DFT results

According to PBEsol+DMFT, orthorhombic SrCuO2 (-3% biaxial strain in the (010) plane) has a maximum long-time d-shell magnetic moment in the paramagnetic phase of 0.794 μ_B and a maximum equal-time d-shell moment of 0.921 μ_B.
At the MACE-MPA-0 (machine-learned potential) level, Hf3CuZn2 (P4/mmm) (remark: without LO-TO splitting) shows a top zone-centre optical mode of 158 1/cm.
At the WC level, In5AlN3P3 (P3m1) (+5.4% shear strain between [0001] and [1-100]) shows a mean density of states in a window of roughly ±0.4 eV centred on E_F of 0.068 states/eV per atom, a strain energy E_s of 5.115 meV/atom and a tangential stress of 1.537 GPa.
At the DD-RSH-CAM level, Ca4SSe3 (Cmmm) (-3.6% biaxial strain in the (001) plane) shows a computed lowest direct bandgap of 3.324 eV.
At the OFR2 level, MgRuNi2C (P4/mmm) (remark: doubtful: it includes the strain energy of another functional's geometry) shows an E_form of -0.14 eV per atom.
According to PET-OMAD-S (machine-learned potential), RuPdZnGa (Pmmm) has a lowest ω_opt(Γ) (< 0 if imaginary) of 104.7 1/cm.
According to HSE06+D3, Li2H6PtO6 (P-3) (-0.75% biaxial strain in the (0001) plane) has a computed E_g of 4.60 eV.
According to GGA-PBEsol, VPd2Pt (P4/mmm) (-0.8% biaxial strain in the (100) plane) has a computed E_g of 0.00 eV.